At the HSE06 level, Cu substituting for Zn in a sheet of SnZnS2 (1 in 8) (remark: doubtful) shows an ionization energy of 6.27 eV.